DFT results

Calculations on AlMg$_{2}$Ca$_{2}$LiN$_{4}$ (C2/m) with r2SCAN yield a r2SCAN electronic dielectric constant of 5.05.

Calculations on the sodium strontium oxide Na$_{2}$Sr$_{7}$O$_{8}$ (P-3m1) with G₀W₀@r2SCAN yield an offset of the lowest direct bandgap above the fundamental bandgap in one-shot GW before excitonic corrections of 0.00 eV.

With r2SCAN, we obtain for Ga$_{11}$InCu$_{4}$As$_{8}$S$_{8}$ (P-4m2) a total magnetic moment per atom of 0.00 μ_B/atom.

Calculations on intermetallic CsZr$_{4}$In$_{2}$Ga$_{2}$ (Cmmm) with r2SCAN yield a calculated electronic band gap of 0.00 eV.

Calculations on interstitial C in Cu$_{3}$Ni$_{9}$MgTb$_{2}$B$_{3}$ (R-3m) with r2SCAN (remark: 4f moments left out) yield a M$_{tot}$(host cell + one C atom) − M$_{tot}$(host cell) of 0.00 Bohr magnetons.

With HSE06, we obtain for MgZnSiO4 (R-3) a calculated electronic band gap of 5.44 eV.

With r2SCAN, we obtain for Na2Sr4(O2)5 (C2/c) a modulus of rigidity of 24 GPa and a Young's modulus (Y) of 64 GPa.

With r2SCAN, we obtain for the (112) face of lithium beryllium gallium arsenide LiBeGaAs$_{2}$ (P-4m2) a valence band maximum below the vacuum level of 4.36 eV.